At the DFT (r2SCAN) level, BiS2 [C2/c] (remark: without LO-TO splitting) shows a highest zone-center phonon of 460 cm⁻¹.
At the DFT-LDA level, Co5Mg [P-62m] (on the lattice of MgRh5) (remark: doubtful: a control may not isolate what it is meant to, or may not be quite as described) shows a largest spin moment on one atom of 1.690 μB.
At the hybrid DFT (HSE06) level, AlCuNbNi [F-43m] shows a formation energy of -0.3 eV per atom.
According to HSE12, Al4CuPd2 [P4/mmm] has a calculated band gap of 0.0 eV.
At the vdW-DF2 level, Mg3S2Se4Zn3 [Cm] shows an electron effective mass of 0.15 electron masses.
At the DFT (PBEsol) level, Sn2GeSiO8 [Cmmm] shows a hole mass (harmonic mean over directions) of 1.367 m_e, a shear modulus (Hill average) of 116.7 GPa, a Young's modulus (Hill average) of 298.6 GPa, a Poisson's ratio (Hill average) of 0.280 and a longitudinal speed of sound in a polycrystal of 7.819 km/s.
According to DFT-LDA, Cd2CsP2Rb [P4mm] (+1.6% biaxial strain in the (001) plane) has an energy relative to the unstrained cell of 2.783 meV/atom and a mean in-plane stress, positive in tension of 1.086 GPa.
According to LDA (VWN), MgPtNiZn [I-4m2] has a density of states within about 0.2 eV of the Fermi level of 0.278 states/eV per atom and a mean Fermi velocity of 8.311 10⁵ m/s.